DFT results

According to SCAN, RuZnAs [P-62m] has an average DOS within approximately ±0.2 eV of the Fermi level of 0.369 states/eV per atom.